{"compound": "DyCu3Ga2", "space_group": "P6/mmm", "method": "DFT-PBEsol", "lattice parameter a [Å]": 5.198, "unit-cell edge length c [Å]": 3.970, "volumetric mass density [g cm⁻³]": 8.805, "mean nearest-neighbour (NN) spacing [Å]": 2.574}
{"compound": "Pb4SeTe3", "space_group": "Cmmm", "method": "DFT-PBEsol", "lattice parameter a [Å]": 8.992, "length of lattice vector b [Å]": 12.73, "unit-cell edge length c [Å]": 4.497, "volumetric mass density [g cm⁻³]": 8.328, "mean nearest-neighbour (NN) spacing [Å]": 3.143}
{"compound": "trigonal AsBaHMg", "space_group": "No. 156", "method": "DFT (r2SCAN)", "lattice parameter a [Å]": 4.505, "unit-cell edge length c [Å]": 5.124, "volumetric mass density [g cm⁻³]": 4.380, "mean nearest-neighbour (NN) spacing [Å]": 2.279, "mean bond length at the As site for 3-fold coordination [Å]": 2.635}
{"compound": "trigonal InN3Sc2", "space_group": "No. 164", "system": "4 GPa", "method": "DFT (r2SCAN)", "lattice parameter a [Å]": 3.220, "unit-cell edge length c [Å]": 7.787, "volumetric mass density [g cm⁻³]": 5.861, "mean nearest-neighbour (NN) spacing [Å]": 2.252, "shortest bond length from N to its first coordination sphere [Å]": 2.236, "longest N bond length in the first coordination shell [Å]": 2.304}
{"compound": "rhombohedral AlMg2Zn3", "space_group": "No. 166", "method": "DFT (r2SCAN)", "lattice parameter a [Å]": 5.191, "unit-cell edge length c [Å]": 12.83, "volumetric mass density [g cm⁻³]": 4.522, "mean nearest-neighbour (NN) spacing [Å]": 2.748, "mean bond length at the Mg site for 16-fold coordination [Å]": 3.086}
{"compound": "trigonal Cd3Hg2S8Zn3", "space_group": "No. 156", "method": "hybrid DFT (HSE06)", "lattice parameter a [Å]": 4.036, "unit-cell edge length c [Å]": 26.63, "volumetric mass density [g cm⁻³]": 5.264, "mean nearest-neighbour (NN) spacing [Å]": 2.446, "shortest bond length from Cd to its first coordination sphere [Å]": 2.514, "longest Cd bond length in the first coordination shell [Å]": 2.542}
{"compound": "rhombohedral I6LaRbTl2", "space_group": "No. 146", "method": "hybrid DFT (HSE06)", "lattice parameter a [Å]": 8.818, "unit-cell edge length c [Å]": 23.20, "volumetric mass density [g cm⁻³]": 4.447, "mean nearest-neighbour (NN) spacing [Å]": 3.295}
{"compound": "LaN2", "space_group": "I4/mmm", "method": "DFT (r2SCAN)", "lattice parameter a [Å]": 3.730, "unit-cell edge length c [Å]": 6.237, "volumetric mass density [g cm⁻³]": 6.390, "mean nearest-neighbour (NN) spacing [Å]": 1.694}